Calculated properties

Calculations on the (111) facet of Cu$_{2}$InS$_{3}$ in Fdd2 with r2SCAN yield a surface energy γ of 0.52 J m-2.

With r2SCAN, we obtain for the (110) facet of Y$_{2}$HfO$_{5}$ in Cmcm a surface energy γ of 0.89 J m-2.

With r2SCAN, we obtain for the (100) surface of ScTa(PO4)2(SO4) in Cc (remark: may be polar) a surface energy γ of 0.99 J m-2.

Calculations on the (10-2) facet of Li$_{2}$ZnSnS$_{4}$ in Pc with r2SCAN yield a surface energy γ of 0.52 J m-2.

With r2SCAN+rVV10, we obtain for the (10-17) facet of In$_{2}$S (diindium sulfide) in R-3m (remark: perhaps lowered by a distortion) a surface energy γ of 0.40 J m-2.

Calculations on the (001) facet of scheelite-type lead molybdenum oxide with r2SCAN yield a surface energy γ of 0.32 J m-2.

Calculations on the (331) facet of Mn$_{2}$FeGe in F-43m with r2SCAN yield a surface energy γ of 1.67 J m-2.

With r2SCAN, we obtain for the (110) facet of B2 iron monosilicide (no spin) a surface energy γ of 1.86 J m-2.

Calculations on the (001) facet of CsPt$_{2}$P$_{2}$ in I4/mmm with r2SCAN (remark: perhaps lowered by a distortion) yield a surface energy γ of 0.33 J m-2.

With r2SCAN, we obtain for the (111) facet of Cu$_{2}$MgSiTeS$_{3}$ in Cm a surface energy γ of 0.47 J m-2.

With r2SCAN+rVV10, we obtain for the (001) facet of Cd$_{4}$Te$_{3}$Se in Pmm2 a surface energy γ of 0.47 J m-2.

Calculations on the (011) surface of Sr14Nb6O29 in P1 with r2SCAN+rVV10 (remark: perhaps lowered by a distortion) yield a surface energy γ of 1.01 J m-2.

Calculations on the (001) facet of Fe$_{4}$Al$_{3}$Si in P4/mmm with r2SCAN yield a surface energy γ of 2.34 J m-2.

With r2SCAN+rVV10, we obtain for the (001) facet of Hf$_{3}$SiO$_{8}$ in I-42m a surface energy γ of 1.68 J m-2.

With r2SCAN, we obtain for the (001) facet of Cs$_{2}$CrO$_{4}$ (dicesium chromate) in Pnma (no spin) a surface energy γ of 0.20 J m-2.

With r2SCAN+rVV10, we obtain for the (116) facet of chalcopyrite BeSnAs$_{2}$ a surface energy γ of 1.04 J m-2.

With r2SCAN, we obtain for the (31-1) facet of Sc$_{5}$Ge$_{2}$ in C2/c a surface energy γ of 1.37 J m-2.

Calculations on the (210) facet of Cd$_{4}$ZnTe$_{5}$ in I-4 with r2SCAN yield a surface energy γ of 0.28 J m-2.

With r2SCAN+rVV10, we obtain for the (001) facet of LaGaSe$_{2}$ in Pm (remark: may be polar) a surface energy γ of 0.78 J m-2.

Calculations on the (103) surface of chalcopyrite CdSnAs2 in I-42d with r2SCAN+rVV10 yield a surface energy γ of 0.72 J m-2.

With r2SCAN, we obtain for the (20-1) facet of Cr$_{5}$Se$_{8}$ in C2/m a surface energy γ of 0.26 J m-2.

With r2SCAN+rVV10, we obtain for the (12-32) facet of Rb$_{3}$CuTe$_{2}$ in R-3c a surface energy γ of 0.27 J m-2.

Calculations on the (100) facet of BaPd$_{2}$InSn in P4/nmm with r2SCAN (remark: perhaps lowered by a distortion) yield a surface energy γ of 0.75 J m-2.

With r2SCAN, we obtain for the (110) facet of Hf$_{3}$GeO$_{8}$ in I-42m a surface energy γ of 1.65 J m-2.